r2SCAN on HSE06 geometries gives an Ag dopant on a Si site in alpha-quartz SiO₂ [P3₂21] (charge +1, spin 1, about C1 symmetry, nucleus: Ag with 4 O at 1.89 to 2.23 Å, part of the defect, 2.23 Å from the atom with the most spin) (remark: a lower, rearranged state exists; may be spin-contaminated) a net spin on the atom (in its Voronoi cell) of 0.062 electrons.

r2SCAN+rVV10 gives the etch step *AlBr + HBr(g) → *AlBr-Br + H (on 1 Br) (HBr splitting its H-Br bond; once the site has reacted with 1 HBr) on unpassivated surface of amorphous Al₂O₃ (site Al initially bonded to O (1.71 Å), O (1.79 Å), O (1.82 Å) and Br (2.27 Å), 1.11 nm² cell) (remark: not checked against measurements; one patch of a glass that a learned potential made; other bonds change too; the product isn't quite the equation's) a reaction energy (from the separated reactants to the product) of -0.43 eV.

r2SCAN meta-GGA predicts that a hydroxyl's H at interstitial H (charge -1; with two electrons trapped on metals) in amorphous In-Ga-O with In:Ga = 1:1 (remark: such values missed their lab check, which had only other elements; a learned potential made the glass; some sites may ionize in a larger cell; some sites aren't minima in HSE06; most sites include a lasting rearrangement of the glass; most sites are probably less stable than at charge +1) has a size of the quadrupole coupling C_Q of ²H (mean over 32 sites) of 0.228 MHz, a size of the quadrupole coupling C_Q of ²H (lowest of 32 sites) of 0.146 MHz, a size of the quadrupole coupling C_Q of ²H (highest of 32 sites) of 0.290 MHz, a scatter (1σ) of the size of the quadrupole coupling C_Q of ²H (over 32 sites) of 0.044 MHz, a size of the quadrupole coupling C_Q of ²H (mean over the 3 sites where its O is bonded to 2 Ga) of 0.190 MHz and a size of the quadrupole coupling C_Q of ²H (mean over the 9 sites where its O is bonded to 2 In and 1 Ga) of 0.240 MHz.

PW6B95-D3(BJ)//ωB97X-D3(BJ) predicts that the gas-phase abstraction Rh(EtCp)(cod) + CH3 → Rh(cyclo[C(CH2CH2)CHCHCHCH])(cod) + CH4 (cod: 1,5-cyclooctadiene) (remark: the same calculation in ωB97M-V missed its lab check on activation energies) has an activation enthalpy at 298 K (from separated reactants, doublet path) of 43.8 kJ/mol.

r2SCAN+rVV10//rev-vdW-DF2 gives the sublimation 1/2 Ta2(C3H9NSi)2(NMe2)6(s) → TaC9H27N4Si(g) (C3H9NSi has SMILES C[Si](C)(C)[N-2]) (molecular solid crystallizing in P1̄, primitive cell containing 6 formula units) (remark: the same calculation in rev-vdW-DF2 missed its lab check on differences between like compounds) a static sublimation energy (no vibrations) of 143.6 kJ/mol and a sublimation enthalpy at 298 K (estimated as the static energy minus 2RT) of 138.6 kJ/mol.

r2SCAN ΔSCF on r2SCAN+rVV10 geometries gives a Cl atom (in Cl3Ge; bonded to Ge) of reacted GeCl4 (split into Cl3Ge (on O and Zr) and Cl (on Zr)) on pristine (1̄11) facet of m-ZrO₂ (0.75 nm⁻² coverage) (remark: its lab check passed, but had no case like this; other products may be lower) a core-level Cl 2p3/2 binding energy (from the vacuum level of the adsorbate-free surface, calibrated to one measured line) of 205.48 eV.

PBE0-D3(BJ)//ωB97X-D3(BJ) gives the homogeneous gas reaction in which TaH₂Cl₃ and AlH₃ swap ligands to yield TaH₃Cl₂ and AlH₂Cl (remark: not checked against measurements) a reaction enthalpy at 298 K of -11.4 kJ/mol.

RPBE//rev-vdW-DF2 predicts that the reaction RuO(cymene)* → RuO* + cymene* on Ru(10-11) (cymene: p-cymene) (remark: this method puts whole depositions too far uphill; an adsorbate's ring lies on the surface, and has nearly left its metal) has a reaction energy (each species adsorbed separately) of -0.46 eV.

r2SCAN+rVV10 predicts that one Xe atom in amorphous phase of TiSi₂O₆ (at one cell's bottleneck, in a ring of 3 Ti, 6 Si and 9 O atoms, centred 1.66 Å from the nearest atom of the undisturbed glass, closest contact Xe to Ti 2.81 Å, at the transition state) (remark: a learned potential made the glass) has a Bader charge of Xe of 0.10 e, a largest displacement of an atom of the glass of 1.58 Å and a strain energy of the glass of 1.77 eV.

HSE06-D3(BJ)//r2SCAN+rVV10 gives the reaction Si-H* + B(OEt)3 → Si-B(OEt)2* + EtOH (ligand exchange on a hydrogen-ended surface) on H-saturated Si(100)-2×1 (two H per dimer, one on each Si) (1.18 nm² surface cell) (remark: not checked against measurements) an activation barrier (from the adsorbed state) of 1.85 eV, a transition-state energy (relative to the separated reactants) of 1.23 eV, a reverse barrier (from the adsorbed products) of 0.62 eV and an overall barrier (largest rise from any state to a later one, desorption included) of 1.85 eV.

r2SCAN+rVV10 predicts that SiF4 adsorbed on aminated monoclinic HfO2(001), with 3.8 bridging NH2 and 3.8 bridging OH per nm² (coverage 0.95 per nm², intact) (remark: the surface is metastable, as it has a lower form) has a shortest bond from adsorbate F to surface Hf of 2.24 Å, a shortest bond from adsorbate Si to surface O of 1.71 Å, a shortest hydrogen bond (N-H···F, from the surface's H to the acceptor) of 1.96 Å and a largest change in Si-F bond length on adsorption of 0.246 Å.

r2SCAN+rVV10 gives the etch step (*N)SiF3 + HF(g) → *NH + SiF4(g) (HF breaking the last Si-N back bond, with a neighbouring group of the surface as the proton's relay; once the site has reacted with 2 HF; the site also has a dative bond to *NH2) on β-Si3N4(10-10) with 4.5 NH2 and 4.5 NH per nm² (1.32 nm² cell) (remark: this method missed its lab check on barriers) an activation barrier (from the adsorbed state) of 1.47 eV, a transition-state energy (relative to the separated reactants) of 0.63 eV, a reverse barrier (from the adsorbed products) of 1.46 eV and an overall barrier (largest rise from any state to a later one, desorption included) of 1.47 eV.

HSE06 at r2SCAN's lattice predicts that B on Ga's site next to S on N's site in wurtzite GaN [P63mc] (charge +1, Cs symmetry) has a mean distance from B to 3 N neighbours (for the defect's B) of 1.594 Å.

r2SCAN meta-GGA predicts that an O atom (bonded to 3 Ga; 2.63 Å from the defect) at an O vacancy (charge 0; the missing O was bonded to 3 Ga; nearest metals Ga at 1.4 Å, Ga at 1.6 Å, Ga at 2.6 Å, Ga at 3.3 Å and Ga at 3.3 Å) in amorphous Ga-Zn-O with Ga:Zn = 5:1 (remark: such values missed their lab check; a learned potential made the glass; includes a lasting rearrangement of the glass) has a quadrupole coupling C_Q of ¹⁷O of 5.64 MHz and a field-gradient asymmetry η of 0.40.

r2SCAN meta-GGA predicts that Sb on Zr's site in ZrSi2 [Cmcm] (rich limits set by the pure elements or spontaneous vacancies, ignoring other compounds) (remark: not checked against measurements) has a solution energy (Zr-rich, Sb from bulk Sb) of 4.97 eV and a solution energy (Si-rich, Sb from bulk Sb) of 3.39 eV.

DFT (PBEsol) predicts that the (7 11 9) face of TiN [Fm3̄m] (unreconstructed (111)-vicinal surface (N termination), PBEsol lowest-energy edge at midway μ, N least coordinated with 3 neighbours, 1 fewer N per period than bulk and terraces) (remark: not checked against measurements) has a surface energy (chemical potentials midway between the pure elements' limits) of 3.35 J/m².